compound  system  theory  remark  bare-substrate work function [eV]
adsorbate-free Ir(111) surface  ordered monolayer of the amine C6H7N (R-NH2 → RNH2*, R = phenyl), 5.24 × 10¹⁴ molecules/cm², 2 per cell  BEEF-vdW on rev-vdW-DF2 geometries  not checked against measurements  5.72
bare Mo(110)  ordered monolayer of the thiol C6HF5S (R-SH → RS* + ½ H2, R = pentafluorophenyl), 3.58 molecules per nm², 2 per cell  optB88-vdW on rev-vdW-DF2 geometries  not checked against measurements; noisy by about 0.05 eV  4.86
clean β-Mo2N (001) surface  ordered monolayer of the thiol C4H10S (R-SH → RS* + ½ H2, R = butyl), 5.54 × 10¹⁴ molecules/cm², 1 per cell  r2SCAN+rVV10 on rev-vdW-DF2 geometries  not checked against measurements; r2SCAN+rVV10's magnetism here may be an artefact  3.81
bare CoSi2(111), ending in a Si-Co-Si trilayer  ordered monolayer of the phosphonic acid C6H7O3P (R-PO(OH)2 → RPO3H* + ½ H2, R = phenyl), 3.28 × 10¹⁴ molecules/cm², 2 per cell  optB88-vdW on rev-vdW-DF2 geometries  not checked against measurements; noisy by about 0.05 eV  5.31
adsorbate-free Cu(100) surface  ordered monolayer of the alcohol C4H10O (R-OH → RO* + ½ H2, R = butyl), 4.51 × 10¹⁴ molecules/cm², 2 per cell  optB88-vdW on rev-vdW-DF2 geometries  not checked against measurements; noisy by about 0.05 eV  4.83
uncoated W2N(001) in the tetragonal β-Mo2N structure type  ordered monolayer of the carboxylic acid C9H18O2 (R-COOH → RCOO* + ½ H2, R = octyl), 3.64 × 10¹⁴ molecules/cm², 2 per cell  optB88-vdW on rev-vdW-DF2 geometries  not checked against measurements; noisy by about 0.05 eV  4.23
adsorbate-free Ni(111) surface  ordered monolayer of C6H6O (R-OH → RO* + ½ H2, R = phenyl), 4.81 × 10¹⁴ molecules/cm², 2 per cell  optB88-vdW on rev-vdW-DF2 geometries  not checked against measurements; noisy by about 0.05 eV  5.38
unfunctionalized RuAl(110)  ordered monolayer of the carboxylic acid C7H6O2 (R-COOH → RCOO* + ½ H2, R = phenyl), 3.99 × 10¹⁴ molecules/cm², 2 per cell  optB88-vdW on rev-vdW-DF2 geometries  not checked against measurements; r2SCAN+rVV10's magnetism here may be an artefact; noisy by about 0.05 eV  4.92